* Pd8In [I4/mmm, No. 139]: HISS electronic DOS in a window of about ±0.4 eV centered on the Fermi energy 0.660 states/eV per atom
* Ti3Mo2Pt [P4/mmm], neutral Ti vacancy (next to 4 Mo, 4 Pt and 6 Ti), 24-atom cell: r2SCAN+D3(BJ)-ATM electronic DOS in a window of about ±0.4 eV centered on the Fermi energy 1.005 states/eV per atom